DFT results

formula	space group	functional	electron λ_mfp (300 K, r2SCAN) [nm]
Ca2 N1	R-3m, No. 166	phonons alone in r²SCAN, at 300 K	34.3